DFT results

Calculations on the (101) facet of AgCu9 (space group No. 83) (film 12.2 angstroms in thickness) with GGA-PBEsol yield a surface energy of 1.85 J/m2.